DFT results

We ran AM05 on the (010) surface of CrFeTe2 in Imm2 (17.1 Å film) and found that its net magnetic moment is 1.7 μB/atom. When CoPdNi(11-20) in P3m1 (3.9 Å thick film) is calculated with RPBE, the net magnetic moment is 1.0 μB/atom. When a (001) thin film of In (~11 Å thick) is calculated with PBEsol (remark: doubtful: the k-mesh, or the interpolation on it, may be too coarse), the density of states within about 0.2 eV of the Fermi level is 0.491 states/eV per atom. We ran PBE on V2TaNbO8 in Pm and found that its formation energy is -2.6 eV/atom. When CsCl-type CsH(110) (5.4 Å thick film) is calculated with PBEsol, the ionization energy is 2.9 eV. When In2Al2SiO8 in C2/m is calculated with PBE, the mean distance from In to its 4 nearest neighbours is 2.056 Å. We ran optB86b-vdW on Mo in Im-3m and found that its density of states within about 0.2 eV of the Fermi level is 0.640 states/eV per atom and its mean Fermi velocity is 7.811 10⁵ m/s. We ran PBE on α-PbO2-type GeO2(010) (13.5 Å thick film) and found that its mean distance to the nearest neighbour is 1.864 Å, its distance between the film's outermost nuclei is 12.55 Å and its shortest distance between two atoms is 1.809 Å. We ran PBEsol on Sc2FeCoO6 in R3 and found that its elastic constant C44 is 90.98 GPa, its highest zone-centre vibration of the computed cell is 643.4 cm⁻¹ and its largest spin moment on one atom is 3.648 μB. When C38-type MnAlGe(100) (9.6 Å thick film) is calculated with PBEsol, the density of states within about 0.2 eV of the Fermi level is 0.563 states/eV per atom, the spin polarisation near the Fermi level is -14.81 % and the largest spin moment on one atom is 2.521 μB. We ran HSE06@PBE on a neutral O monovacancy (V_O) (site 2 of 3) in Ta2O5 in Pbam (supercell size: 28 atoms) and found that its calculated widest gap near the Fermi level is 3.055 eV and its calculated gap between filled and empty levels is 1.845 eV. Measurements on undoped Ta2O5 (phase not stated) find a band gap of 3.9 eV. When InGaS2 in R3m is calculated with PBE+D3(BJ), the bulk modulus is 31 GPa. When a sheet of In2TeSe in Cm (1 layer) is calculated with r2SCAN+D3(BJ), the formation energy is -0.5 eV/atom. We ran PBE0@PBE on a (110) film of InSb (about 11 Å thick, with P for the outermost Sb) and found that its calculated band gap is 1.4 eV. We ran PBE on InGa2As3(100) in I-4m2 (10.4 Å thick film) and found that its electron affinity is 4.2 eV. We ran PBE+D3(BJ) on a Cl substitutional on O (Cl_O) (site 2 of 2) in In3GaO6 in R3 (1/24 substitution) and found that its calculated widest gap near the Fermi level is 0.862 eV and its calculated gap between filled and empty levels is 0.000 eV.